bare rutile TiO2(110), surface Ti atom (bonded to 5 O, and to O of the adsorbate; 1.3 Å below the adsorbate-free surface's top heavy atom) beside reacted MoO2Cl2 (split into ClMoO2 (on O and Ti) and Cl (on Ti)), coverage 0.87 per nm² / r2SCAN on r2SCAN+rVV10 geometries (remark: other products may be lower) / Bader charge on Ti in the ground state: 2.34 e / Bader charge on Ti in the core-hole state, including the charge of the hole: 2.12 e
tetragonal P42/nmc HfO2 with Sc and V substituting 9.38% and 9.38% of the cations, respectively, 0 GPa, Hf26Sc3V3O64 quasirandom supercell, single configuration / HSE06 on r2SCAN+rVV10 geometries (remark: the same calculation in r2SCAN+rVV10 missed its lab check; the tetragonal cell is distorted, and is tetragonal only on average) / relative energy with respect to the ferroelectric Pca2_1 phase: -14.8 meV per formula unit